Crystal; Symmetry; Case; Theory; Remark; Result
tetragonal Ti17CuAg9; I4mm, no. 107; -; rMS-RPBEl; -; density of states within about 0.4 eV of the Fermi level 0.759 states/eV per atom
Ag3AsO4; P-43n; Fe substituting for As, 1 in 4; PBEsol; -; "density of states within about 0.4 eV of the Fermi level 0.183 states/eV per atom; spin polarisation near the Fermi level 23.88 %; net spin moment of the cell 2.659 μB; largest spin moment on one atom 1.635 μB"
tetragonal FeCo3Ga4; P4/mmm, no. 123; -; r²SCAN; doubtful; "density of states within about 0.4 eV of the Fermi level 0.478 states/eV per atom; spin polarisation near the Fermi level -13.74 %; largest spin moment on one atom 2.654 μB"
Nb2AlC MAX phase; -; -; r2SCAN+D3(BJ)+SOC; -; density of states within about 0.4 eV of the Fermi level 0.340 states/eV per atom